Computed values

## interstitial C near SiO2 on the (0001) and (000-1) faces of 4H-SiC, 0.7 Å into the 4H-SiC from interface 2, the C face, (000-1), of 4H-SiC against SiO2, bonded to 1 C + 3 Si at charge +2, bonded to 1 C + 1 H + 2 Si at charge -2
DFT-HSE06 results
remark: one site in one model; the defect moves or rebonds away from this site; its depth differs with its charge; this method missed its lab check; includes rebonding
Franck–Condon level for -1 → 0 above the valence band top of 4H-SiC: 1.55 eV
ionic relaxation energy in charge state 0 after a vertical transition from charge state -1: 1.02 eV
mass-weighted displacement ΔQ between charge states 0 and -1: 4.1 amu^½ Å